Computed values

1. H2O2(ads) → 2 OH(ads) on Rh(111) with 11.9 preadsorbed O atoms per nm², lateral cell area: 1.01 nm²: optB88-vdW//rev-vdW-DF2 (remark: the same calculation in rev-vdW-DF2 missed its lab check on clean surfaces' barriers; any barrier to entering the layer is left out) energy of the transition state relative to the gas-phase reactant -0.35 eV